First-principles data

Formula; Symmetry; System; Method; Remark; Result
GdCoSi3; Fmm2; -; PBEsol+U; -; "electronic density of states near the Fermi level (within about 0.4 eV) 0.319 states/eV per atom; spin polarization near E_F 4.04 %; maximum spin magnetic moment on a single atom 6.889 Bohr magnetons"
MgRh3Zn2O8; R-3m; neutral O vacancy (next to 3 Rh and 1 Zn), 28-atom cell; HSE06 hybrid DFT; doubtful: the run may have ended in a false, metastable or unconverged electronic or spin state; electronic density of states near the Fermi level (within about 0.4 eV) 0.284 states/eV per atom
TaRhP; Pnma; -; r²SCAN+D3(BJ)-ATM; -; electronic density of states near the Fermi level (within about 0.4 eV) 0.538 states/eV per atom
MgZr6Bi2; P31m; -; r2SCAN meta-GGA; -; electronic density of states near the Fermi level (within about 0.4 eV) 0.728 states/eV per atom
SrIrSi2Ge; Fmm2; -; DFT (PBEsol); -; "electronic density of states near the Fermi level (within about 0.4 eV) 0.369 states/eV per atom; formation energy referenced to the I4mm phases of SrIrGe3 and SrIrSi3 -7.195 meV/atom"
In5GaN4As2; P1; -; HSE12; -; electronic density of states near the Fermi level (within about 0.4 eV) 0.038 states/eV per atom
NbIn; I4/mmm; neutral Nb-on-In antisite, 24-atom cell; r²SCAN+SOC; -; electronic density of states near the Fermi level (within about 0.4 eV) 0.638 states/eV per atom
Ti5NbAl6; Immm; Si substituting for Al (next to 4 Al, 2 Nb and 6 Ti), 1 in 18; r²SCAN+D3(BJ); -; electronic density of states near the Fermi level (within about 0.4 eV) 0.667 states/eV per atom
ordered Hf0.375Ti0.625Si; Pm; neutral Ti-on-Hf antisite (site 1 of 3), 32-atom cell; DFT (PBEsol); -; electronic density of states near the Fermi level (within about 0.4 eV) 0.380 states/eV per atom
MgPt2Si2; C2/m; neutral Pt-on-Mg antisite, 30-atom cell; HSE06 hybrid DFT; -; electronic density of states near the Fermi level (within about 0.4 eV) 0.238 states/eV per atom
MgY2Ni9; C2/m; -; r2SCAN meta-GGA; -; "electronic density of states near the Fermi level (within about 0.4 eV) 0.790 states/eV per atom; spin polarization near E_F -38.25 %; maximum spin magnetic moment on a single atom 0.428 Bohr magnetons"
IrAl3; P6_3/mmc; Pb replacing Al (3-fold site), 16.7% Pb; vdW-DF-C09; -; electronic density of states near the Fermi level (within about 0.4 eV) 0.304 states/eV per atom